Task: estimate the DFT (PBEsol) result for LaInSb2 (P21/m).
Answer: electron-phonon resistivity ρ<sub>e</sub>-ph at room temperature in the lowest-resistivity direction (SOC included) 20.32 uOhm cm, electrical resistivity anisotropy ratio (max/min) including spin-orbit coupling 7.77, Ziman resistivity ρ<sub>e</sub>-ph at T = 77 K with spin-orbit coupling (SOC) 6.69 uOhm cm, temperature coefficient of the phonon-limited resistivity at room temperature with spin-orbit coupling 0.344 % per K, Drude relaxation time at room temperature with spin-orbit coupling 11.5 fs and unscreened plasma energy ħω_p (PBEsol, spin-orbit interaction included) 3.63 eV

Task: estimate the DFT (PBEsol) result for Rh3InBi2 (P63/mcm).
Answer: electron-phonon resistivity ρ<sub>e</sub>-ph at room temperature in the lowest-resistivity direction (SOC included) 11.30 uOhm cm, electrical resistivity anisotropy ratio (max/min) including spin-orbit coupling 16.51, Ziman resistivity ρ<sub>e</sub>-ph at T = 77 K with spin-orbit coupling (SOC) 6.60 uOhm cm, temperature coefficient of the phonon-limited resistivity at room temperature with spin-orbit coupling 0.342 % per K, Drude relaxation time at room temperature with spin-orbit coupling 8.8 fs and unscreened plasma energy ħω_p (PBEsol, spin-orbit interaction included) 4.28 eV

Q: What does DFT (PBEsol) give for Ta<sub>2</sub>VRe<sub>2</sub> (P4/mmm)?
A: The electron-phonon resistivity ρ<sub>e</sub>-ph at room temperature in the lowest-resistivity direction (SOC included) is 4.95 uOhm cm, the electrical resistivity anisotropy ratio (max/min) including spin-orbit coupling is 1.98, the Ziman resistivity ρ<sub>e</sub>-ph at T = 77 K with spin-orbit coupling (SOC) is 0.71 uOhm cm, the temperature coefficient of the phonon-limited resistivity at room temperature with spin-orbit coupling is 0.381 % per K, the Drude relaxation time at room temperature with spin-orbit coupling is 37.5 fs and the unscreened plasma energy ħω_p (PBEsol, spin-orbit interaction included) is 4.69 eV.

Task: estimate the DFT (PBEsol) result for PtTe<sub>2</sub> (P-3m1).
Answer: electron-phonon resistivity ρ<sub>e</sub>-ph at room temperature in the lowest-resistivity direction (SOC included) 19.61 uOhm cm, electrical resistivity anisotropy ratio (max/min) including spin-orbit coupling 1.22, Ziman resistivity ρ<sub>e</sub>-ph at T = 77 K with spin-orbit coupling (SOC) 3.92 uOhm cm, temperature coefficient of the phonon-limited resistivity at room temperature with spin-orbit coupling 0.350 % per K, Drude relaxation time at room temperature with spin-orbit coupling 11.4 fs and unscreened plasma energy ħω_p (PBEsol, spin-orbit interaction included) 4.54 eV